First-principles data

r2SCAN meta-GGA predicts that an In atom (bonded to 5 O; 3.87 Å from the defect) at interstitial H (charge +1; as a hydroxyl; nearest metals Zn at 2.3 Å, Zn at 2.4 Å, Zn at 2.5 Å, In at 2.5 Å and In at 2.7 Å) in amorphous InGaZnO4 (remark: not checked against measurements; a learned potential made the glass; without the cell's charged background, about 0.2 eV higher per unit of positive charge; with the core hole its sign may differ) has an initial-state In 1s binding-energy shift (relative to its element's mean in the defect-free film) of 0.34 eV and an initial-state In 1s binding-energy shift (relative to the same atom without the defect) of 0.05 eV.